First-principles data

Q: What does DFT-PBEsol give for NbSrF7 (No. 11) (remark: doubtful)?
A: The me* is 8.74 m_0.

Q: What does rMS-RPBEl give for BaS2 (No. 140)?
A: The formation energy from the elements is -1.40 eV/atom.

Q: What does PBEsol+DMFT give for PdNi2S4 (No. 65) (pressurized to 3 GPa)?
A: The maximum long-time d-shell magnetic moment in the paramagnetic phase is 0.249 Bohr magnetons, the maximum equal-time d-shell moment is 1.113 Bohr magnetons and the quasiparticle mass enhancement 1/Z is 1.466.

Q: What does DFT-PBEsol give for TlMgSbCl6 (No. 149)?
A: The compression modulus is 19 GPa.

Task: estimate the DFT-PBEsol result for AuLaO2 (No. 166) (+1.5% (0001) biaxial strain) (remark: without LO-TO splitting).
Answer: highest phonon wavenumber at q = 0 (without LO–TO splitting) 638 cm⁻¹

Q: What does DFT-r2SCAN give for Pb2HgSTe2 (P-3m1)?
A: The density is 8.365 g/cm3, the avg. NN distance rNN is 3.040 Å, the lattice parameter a is 4.406 Å, the lattice parameter c is 10.65 Å and the average of the 6 shortest interatomic distances from the Hg site is 3.067 Å.

Task: estimate the r2SCAN+SOC result for Ba2F5 (No. 72).
Answer: formation energy from the elements -3.54 eV/atom

Q: What does MACE-MPA-0 (machine-learned potential) give for Y3SbBi2 (P-3m1)?
A: The minimum optical phonon frequency ω_min at the Γ point (imaginary modes negative) is 66.77 cm⁻¹.

Q: What does PET-MAD-S 1.6 (machine-learned potential) give for SnGe6Si (P3m1) (at 0.5 GPa)?
A: The minimum optical phonon frequency ω_min at the Γ point (imaginary modes negative) is 42.47 cm⁻¹.

Task: estimate the rVV10 result for 1T-SnSe2.
Answer: median optical transition energy E_med 2.463 eV

Q: What does MACE-MPA-0 (machine-learned potential) give for ZnSi (R-3m) (on the lattice of ZnAl) (remark: without LO-TO splitting)?
A: The highest phonon wavenumber at q = 0 (without LO–TO splitting) is 275 cm⁻¹.

Task: estimate the r2SCANh result for Li2NaBrI2 (No. 139).
Answer: computed E_gap 5.35 eV

Task: estimate the r2SCANh result for HgN2 (No. 12).
Answer: computed Eg^dir 1.604 eV

Q: What does DFT-HSE06 give for In2GaTe2Se (P-3m1) (-1.5% biaxial strain in the (11-20) plane)?
A: The computed E_gap is 0.00 eV.

Task: estimate the DFT-r2SCAN result for ZnCa2NSb (No. 123) (remark: without LO-TO splitting).
Answer: highest phonon wavenumber at q = 0 (without LO–TO splitting) 496 cm⁻¹

Task: estimate the HSE06+BSE result for BPO4 (No. 216).
Answer: binding energy of the lowest zero-momentum exciton 1.251 eV and BSE refractive index at 589 nm 1.523
Experimentally, BPO4 (quartz type, P3121) has a refractive index of 1.642 (at 589 nm, mean index).

Q: What does DFT-PBEsol give for Cd2Zn2SeTe3 (P-4m2)?
A: The stiffness matrix element C13 is 40.87 GPa, the stiffness matrix element C33 is 63.13 GPa, the stiffness matrix element C44 is 23.35 GPa, the νH is 0.335, the polycrystalline longitudinal sound velocity is 3.534 km/s and the S-wave velocity of the polycrystalline material is 1.760 km/s.

Task: estimate the DFT-PBEsol result for PdLaMgSi2 (No. 119).
Answer: formation energy from the elements -0.80 eV/atom

Q: What does HISS give for Al4PAs2Sb (P-4m2) (on the lattice of Ga4PAs2Sb)?
A: The computed E_gap is 1.88 eV.

Task: estimate the HISS result for PdSe2F (C2221).
Answer: average DOS within approximately ±0.2 eV of the Fermi level 0.285 states/eV per atom

Task: estimate the AM05 result for RbYS2 (R3m) (remark: doubtful: it includes the strain energy of another functional's geometry).
Answer: formation energy from the elements -1.80 eV/atom

Q: What does r2SCAN+SOC give for NiHfP (No. 187) (+2.4% (0001) biaxial strain)?
A: The average DOS within approximately ±0.2 eV of the Fermi level is 0.536 states/eV per atom, the avg. Fermi velocity vF is 4.252 10⁵ m/s, the E_strained − E_unstrained is 20.11 meV/atom and the average of the two in-plane principal stresses (tension taken as positive) is 9.055 GPa.

Q: What does DFT-r2SCAN give for AlCd2AgTe4 (No. 121) (pressurized to 3 GPa) (remark: without LO-TO splitting)?
A: The highest phonon wavenumber at q = 0 (without LO–TO splitting) is 323 cm⁻¹.

Task: estimate the vdW-DF3-opt1 result for BaPdRhGe2 (I-4m2).
Answer: average DOS within approximately ±0.2 eV of the Fermi level 0.668 states/eV per atom